DFT results

formula  space group  case  theory  remark  surface energy γ [J/m2]  lab value
hexagonal Gd2O3  P-3m1  (0001) surface, 5.8 Å film  PBE  doubtful: it includes the strain energy of another functional's geometry  0.64  -
Ga2AlSb3  P3m1  (11-20) surface, 8.6 Å film  LDA  -  0.66  -
AlBN2  P3m1  (11-20) surface, 4.3 Å film  SevenNet-l3i5 (machine-learned potential)  -  1.20  -
SiGe₅C₆(10-10) surface  P31m  14.3 Å film  rVV10  doubtful: it includes the strain energy of another functional's geometry  0.82  -
Pb2SSe  R-3m  (11-20) surface, 6.5 Å film  PET-MAD-S 1.6 (machine-learned potential)  -  0.61  -
strontium nitride Sr₂N  R-3m  (11-20) face, 9.5 Å film  PBE  doubtful: it includes the strain energy of another functional's geometry  0.60  -
delta′-NbN  P63/mmc  (11-20) surface, 7.5 Å film  vdW-DF-cx  doubtful: it includes the strain energy of another functional's geometry  3.23  -
bcc Ta(001) surface  -  6.6 Å film  PBEsol  -  3.02  Ta (Im-3m): mean surface energy 2.5 J/m² (solid-vapor, at the melting point)
titanium tin sulfide TiSnS₄  Imma  (110) face, 7.5 Å film  LDA  -  0.48  -
ordered Ge₀.₅Si₀.₅O₂(110) surface  C222₁  10.2 Å film  PBE  -  1.03  -
L11 PtCu(11-20) surface  R-3m  8.2 Å film  PBE  -  1.90  -
face-centered cubic Ti(110) surface  -  22.9 Å film  PBE  doubtful: it includes the strain energy of another functional's geometry  2.06  Ti (phase not stated): mean surface energy 1.7 J/m² (high temperature, printed temperature unit doubtful)
In2GaAl2As5  R3m  (11-20) surface, 6.2 Å film  PBEsol  -  0.68  -
BaZnPF  P4/nmm  (100) surface, 6.3 Å film  r2SCAN  doubtful: it includes the strain energy of another functional's geometry  0.74  -
intermetallic MoMn(010) surface  Cmmm  4.2 Å film  WC  doubtful: it includes the strain energy of another functional's geometry  3.06  -
SrCaPBr(110) surface  P4/mmm  9.2 Å film  PBE  -  0.35  -
TaGeSi(0001) surface  P3₂12  13.4 Å film  PET-MAD-S 1.6 (machine-learned potential)  -  1.97  -
SiC(11-20) surface  P3m1  7.7 Å film  PET-OMat-S (machine-learned potential)  -  2.67  SiC (hexagonal, P63mc): mean surface energy 3 J/m²
NiAl4  I4/m  (110) surface, 13.0 Å film  PBEsol  -  0.79  -
intermetallic PdNi₄(001) surface  C2/m  10.6 Å film  PBEsol  -  2.77  -
hcp Ru  P63/mmc  (10-10) surface, 4.7 Å film  PBEsol  -  3.24  -
FeB-type YNi(001) surface  Pnma  5.5 Å film  PET-OMat-S (machine-learned potential)  -  1.10  -
Ti₂Al₂CN(010) surface  Imm2  8.3 Å film  PET-MAD-S 1.6 (machine-learned potential)  -  1.48  -
iron nickel silicide FeNiSi₂  P2₁  (100) face, 4.5 Å film  PET-OMat-S (machine-learned potential)  -  1.55  -
hexagonal close-packed Re(11-20) surface  -  8.3 Å film  PET-OMAD-S (machine-learned potential)  -  3.46  -
RuCoAl2  P4/mmm  (110) surface, 6.2 Å film  LDA (VWN)  doubtful: it includes the strain energy of another functional's geometry  2.61  -
MgGeN₂(10-10) surface  R-3m  3.4 Å film  PBE+D3  doubtful: it includes the strain energy of another functional's geometry  2.59  -
ordered Mg₀.₅Zn₀.₅O(11-20) surface  P3m1  8.2 Å film  MACE-MPA-0 (machine-learned potential)  -  1.14  -
ordered Mg₀.₄Cd₀.₂Zn₀.₄Te(010) surface  Imm2  8.9 Å film  PBEsol  -  0.32  -
HgGeNAs(11-20) surface  P3m1  3.9 Å film  PET-OMat-S (machine-learned potential)  -  0.23  -
FeB-type TiB(010) surface  -  9.1 Å film  PET-MAD-S 1.6 (machine-learned potential)  -  3.27  -
B3 AlAs(110) surface  -  10.0 Å film  WC  doubtful: it includes the strain energy of another functional's geometry  0.85  -